HISS predicts that a slab cut parallel to the (010) plane of Al3CuRu2 (thickness ≈ 12 Å, indexed as {110} in the underlying cubic cell, Ir substituted for the outermost Ru) has a density of states within about 0.2 eV of the Fermi level of 0.251 states/eV per atom.
PET-OMat-S (machine-learned potential) gives Sn substituting for Ta (site 2 of 2) in 4Hb-TaS2 in P63/mmc (1 in 12) (remark: doubtful: it includes the strain energy of another functional's geometry) a substitution energy of 3.9 eV.
hybrid DFT (HSE06) gives CaSr5SSe3Te2 in #8 a density of 4.360 g/cm³, a mean distance to the nearest neighbour of 3.081 Å, a lattice constant a of 19.49 Å, a lattice constant b of 4.477 Å, a lattice constant c of 8.992 Å and a β of the conventional cell of 103.3 °.
DFT (PBEsol) predicts that NiCoIr10 in #8 has a theoretical band gap of 0.0 eV.
DFT (r2SCAN) predicts that Zr3Hf2YN6 in #12 has a lattice constant a of 14.21 Å, a lattice constant b of 3.254 Å, a lattice constant c of 6.535 Å, a density of 9.077 g/cm³, a mean distance to the nearest neighbour of 2.265 Å and a β of the conventional cell of 103.3 °.
DFT (PBEsol) predicts that RuCo4AlSi4 in Amm2 has a density of 7.167 g/cm³, a mean distance to the nearest neighbour of 2.375 Å, a lattice constant a of 2.842 Å, a lattice constant b of 3.947 Å, a lattice constant c of 19.67 Å and a mean distance from Al to its 8 nearest neighbours of 2.455 Å.
hybrid DFT (HSE06) predicts that a (100)-oriented AuPd8 surface in #139 (4.1 Å thick film) has a theoretical band gap of 0.0 eV.
hybrid DFT (HSE06) gives a (0001)-oriented Ti3AsSe3 surface in #176 (7.0 Å thick film) a theoretical smallest direct gap of 0.522 eV.
AM05 predicts that the V_Ti^{×} defect in G-phase Al16Ni7Ti6 (periodic cell with 29 atoms) has a density of states within about 0.4 eV of the Fermi level of 0.504 states/eV per atom.
r2SCAN+D4 gives the (100) surface of CdZn4O5 in I-4 (3.7 Å film) an ionization energy of 6.4 eV.
DFT (PBEsol) gives the V_La^{×} defect in LuLaCs2S4 in #164 (periodic cell with 32 atoms) a net spin moment of the cell of 2.983 μB and a largest spin moment on one atom of 0.400 μB.
hybrid DFT (HSE06) predicts that the Be_Si defect (site 2 of 2) in SiO2 in #72 (1 out of 12) has a lattice constant a of 5.010 Å, a lattice constant b of 10.95 Å, a lattice constant c of 8.899 Å, a mean distance from the doped site to its 4 nearest neighbours of 1.615 Å and a change in volume per atom of -0.352 %.